InGaZnO4 quenched into the amorphous state at 3 K ps⁻¹, O atom (bonded to 1 In and 2 Ga; to 1 In and 3 Ga without the defect; 3.46 Å from the defect) at an O vacancy (charge 0; the missing O was bonded to 3 In and 1 Zn; nearest metals In at 1.4 Å, In at 2.0 Å, In at 2.7 Å, Zn at 2.7 Å and Ga at 3.1 Å) by r2SCAN meta-GGA (remark: such values missed their lab check; a learned potential made the glass; it may ionize in a larger cell) -> quadrupole coupling C_Q of ¹⁷O 5.03 MHz, field-gradient asymmetry η 0.49